Formula  System  Method  Remark  ¹⁷O C_Q [MHz]  Quadrupole asymmetry parameter η
low-density a-InGaZnO4 (ρ = 5.24 g/cm³)  O atom (bonded to 3 In and 1 Zn; 2.92 Å from the defect) at interstitial H (charge -1; as H on metal; nearest metals Ga at 1.6 Å, Zn at 1.8 Å, Ga at 3.0 Å, Zn at 3.2 Å and Ga at 3.3 Å)  DFT-r2SCAN  such values missed their lab check; a learned potential made the glass; usually not the lowest form at this charge  1.68  0.04